When K3AlTa4Si2O17 (C2/m) is calculated with DFT-r2SCAN, the volume is 11.1 Å³/atom.
We ran DFT-PBEsol on YMnC2 (Amm2) and found that its volume is 12.1 Å³/atom.
When U4Co3Ni (P-4m2) is calculated with DFT-r2SCAN, the incompressibility is 180 GPa.
We ran PBEsol+DMFT at 600 K with a fixed double counting on YCo2Cu3 (Cmmm) (double counting: fixed, bands: pbesol, kelvin: 600) and found that its proportion of states on the magnetic ions at the poorer edge of the DMFT band gap, defined as 0 if the gap is absent or set by a broad band is 0.00 %.